DFT results

r²SCAN run on Al2CuLa2 in C2/m finished: mean Bader basin volume V_Bader of La = 25.4 Å^3, mean Bader basin volume V_Bader of Cu = 22.9 Å^3, mean Bader basin volume V_Bader of Al = 22.7 Å^3
r²SCAN run on CdCe2N2Se2 in P4_2/nmc finished: magnitude of C_Q(N) = 0.211 MHz, highest NQR transition frequency for N = 0.168 MHz, V_zz(Se) = -13.6 ×10²¹ V/m², asymmetry parameter of the electric field gradient at Se = 0.12
r2SCAN+U run on MnO3Pb in C2/c finished: Mn-projected spin moment magnitude from a calculation with spin-orbit coupling = 2.55 μ_B
r2SCAN shifted to the HSE06 gap run on AgF6Fr2 in I4/mmm finished: theoretical absorption onset relative to the band gap = 0.02 eV, lowest photon energy with direct absorption coefficient α_dir ≥ 10 μm⁻¹ = 4.05 eV, coefficient of direct absorption for 589 nm light = 1.9 per μm, ideal solar cell efficiency for a 0.5 μm thick absorber with direct absorption only = 6.9 %
HSE run on Si19Te8 in R3c finished: theoretical minimum vertical gap between the valence and conduction bands = 1.44 eV, theoretical band gap with SOC = 1.31 eV, theoretical smallest same-k valence-to-conduction gap with SOC = 1.31 eV
r²SCAN run on Li3S8Sc3Zr in R-3m finished: V_zz(Li) = 0.015 ×10²¹ V/m², asymmetry parameter of the electric field gradient at Li = 0.70, magnitude of C_Q(Li) = 0.014 MHz, highest NQR transition frequency for Li = 0.008 MHz, V_zz(Sc) = 0.063 ×10²¹ V/m², asymmetry parameter of the electric field gradient at Sc = 0.72
r²SCAN run on RbPaVO5 in C2/c finished: Curie temp. = 28 K, magnetic transition temperature (MFA) = 38 K, asymptotic Curie temperature = 38 K, magnon bandwidth = 34 meV, stiffness constant D in the magnon dispersion E = Dq² = 91 meV Å², exchange stiffness A = 0.27 pJ/m
r²SCAN run on Au2Pd4Sr in I4/mmm finished: theoretical E_gap = 0.00 eV